Computed values

crystal	case	method	remark	average initial-state O 1s core-level binding energy shift relative to the same atoms in the defect-free structure [eV]
amorphous ternary oxide containing indium and zinc in a mole ratio of 1 to 2	13 O atoms (those within 4 Å of the defect) at an O vacancy (charge +2; the missing O was bonded to 2 In and 2 Zn; nearest metals Zn at 2.2 Å, In at 2.5 Å, In at 2.6 Å, Zn at 2.7 Å and Zn at 3.1 Å)	DFT (r2SCAN)	not checked against measurements; a learned potential made the glass; without the cell's charged background, about 0.2 eV higher per unit of positive charge	0.34
amorphous 3:2:1 indium-gallium-zinc oxide	11 non-hydroxyl O atoms (those within 4 Å of the defect) at interstitial H (charge +1; as a hydroxyl; nearest metals Zn at 2.4 Å, Ga at 2.5 Å, Zn at 2.5 Å, In at 2.9 Å and In at 3.1 Å)	DFT (r2SCAN)	not checked against measurements; a learned potential made the glass; without the cell's charged background, about 0.2 eV higher per unit of positive charge	0.07
amorphous ternary oxide containing indium and zinc in a mole ratio of 1 to 1	13 non-hydroxyl O atoms (those within 4 Å of the defect) at interstitial H (charge -1; as a hydroxyl; nearest metals In at 2.5 Å, In at 2.7 Å, In at 2.8 Å, In at 2.8 Å and In at 3.1 Å)	DFT (r2SCAN)	not checked against measurements; a learned potential made the glass; it may ionize in a larger cell; metals trap two of the electrons, and in HSE06 such forms are almost never as stable as charge +1; without the cell's charged background, about 0.2 eV higher per unit of positive charge	-0.08
amorphous ternary oxide containing indium and gallium in a mole ratio of 1 to 5	13 O atoms (those within 4 Å of the defect) at an O vacancy (charge 0; the missing O was bonded to 3 Ga; nearest metals Ga at 1.5 Å, Ga at 2.0 Å, Ga at 2.1 Å, In at 3.5 Å and Ga at 3.7 Å)	DFT (r2SCAN)	not checked against measurements; a learned potential made the glass	0.02
amorphous Ga$_2$O$_3$	15 non-hydroxyl O atoms (those within 4 Å of the defect) at interstitial H (charge -1; as a hydroxyl; nearest metals Ga at 2.3 Å, Ga at 2.5 Å, Ga at 2.7 Å, Ga at 2.8 Å and Ga at 3.0 Å)	DFT (r2SCAN)	not checked against measurements; a learned potential made the glass; metals trap two of the electrons; includes a lasting rearrangement of the glass; without the cell's charged background, about 0.2 eV higher per unit of positive charge	0.02
amorphous 3:1:1 indium-gallium-zinc oxide	10 O atoms (those within 4 Å of the defect) at an O vacancy holding one H (charge -1; as H on metal; the missing O was bonded to 4 In; nearest metals In at 2.1 Å, In at 2.1 Å, In at 2.5 Å, In at 2.6 Å and In at 2.8 Å)	DFT (r2SCAN)	not checked against measurements; a learned potential made the glass; it may ionize in a larger cell; metals trap two of the electrons, and in HSE06 such forms are almost never as stable as charge +1; without the cell's charged background, about 0.2 eV higher per unit of positive charge	-0.04
amorphous ternary oxide containing indium and zinc in a mole ratio of 1 to 3	16 O atoms (those within 4 Å of the defect) at an O vacancy with one H 2.2 Å away (charge -1; as H on metal; the missing O was bonded to 1 In and 3 Zn; the metals nearest to the vacant site are Zn at 1.6 Å, In at 1.9 Å, Zn at 2.1 Å, Zn at 2.2 Å and Zn at 3.2 Å)	DFT (r2SCAN)	not checked against measurements; a learned potential made the glass; the structure isn't a minimum in HSE06; it may ionize in a larger cell; metals trap two of the electrons, and in HSE06 such forms are almost never as stable as charge +1; without the cell's charged background, about 0.2 eV higher per unit of positive charge	-0.09
amorphous In-Ga-Zn oxide (In:Ga:Zn = 5:1:3)	12 non-hydroxyl O atoms (those within 4 Å of the defect) at interstitial H (charge +1; as a hydroxyl; nearest metals In at 2.5 Å, In at 2.6 Å, Zn at 2.6 Å, In at 2.7 Å and Zn at 2.7 Å)	DFT (r2SCAN)	not checked against measurements; a learned potential made the glass; without the cell's charged background, about 0.2 eV higher per unit of positive charge	0.09